Calculated properties

According to SevenNet-0 (machine-learned potential), Fe2BiSbO8 (space group Immm, orthorhombic) has a lowest zone-center optical phonon frequency (negative if imaginary) of 68.28 1/cm.